Calculated properties

Crystal & Case & Theory & Remark & NQCC C_Q for Ga-71 [MHz] \\
\hline
gallium zinc oxide (amorphous, 5 Ga per 1 Zn) & Ga atom (bonded to 4 O; 3.47 Å from the defect) at interstitial H (charge -1; as a hydroxyl; nearest metals Ga at 2.5 Å, Ga at 2.8 Å, Ga at 2.8 Å, Ga at 2.8 Å and Zn at 3.2 Å) & HSE06 on r2SCAN geometries & such values missed their lab check; a learned potential made the glass; metals trap two of the electrons & 25.1 \\